formula; symmetry; system; theory; remark; free-to-bound emission linewidth at 0 K (electron capture in charge state -1) [eV]
monoclinic HfO2; P21/c; Cd on Hf's site, net spin 1 μB at charge -1 and 0 μB at charge -2; DD-r2SCAN; "one charge is never the lowest (negative U); such values missed their lab check"; 0.56